r²SCAN predicts that GaAl2P3 (Imm2) (remark: doubtful: it includes the strain energy of another functional's geometry) has a formation energy of -0.67 eV per atom.

MACE-MPA-0 (machine-learned potential) predicts that CaMgTi4O8 (#38) has a formation energy of -3.02 eV per atom.

GGA-PBEsol predicts that CuInSe2 (copper indium diselenide) (#160) has a formation energy of -0.36 eV per atom. When CuInSe2 (I-42d) is measured, the formation enthalpy is -200 kJ/mol.

r²SCAN predicts that CdGeSe3 (#160) (remark: doubtful: it includes the strain energy of another functional's geometry) has a formation energy of -0.19 eV per atom.

r²SCAN predicts that In4Ga2P3As3 (#8) has a formation energy of -0.38 eV per atom.

SevenNet-l3i5 (machine-learned potential) gives Cd5SeTe4 (#160) a formation energy of -0.50 eV per atom.

r²SCAN predicts that In3Ga2P3As2 (#44) (remark: doubtful: it includes the strain energy of another functional's geometry) has a formation energy of -0.39 eV per atom.

r2SCAN+rVV10 gives SnGe2Si5 (#38) (remark: doubtful: it includes the strain energy of another functional's geometry) a formation energy of 0.08 eV per atom.

MS2 predicts that scotlandite (lead(II) sulfite) (remark: doubtful: it includes the strain energy of another functional's geometry) has a formation energy of -1.24 eV per atom. As measured, PbSO3 (phase not stated) has a formation enthalpy of -669.9 kJ/mol (298 K).

optB88-vdW predicts that NiRu3Si8 (#221) has a formation energy of -0.20 eV per atom.

PET-OMAD-S (machine-learned potential) predicts that W2MoGeSi5 (#8) has a formation energy of -0.42 eV per atom.

LDA gives a two-dimensional (2D) nanosheet of FeSe (iron(II) selenide) (#129) (1 layer) (remark: doubtful: it includes the strain energy of another functional's geometry) a formation energy of -0.13 eV per atom.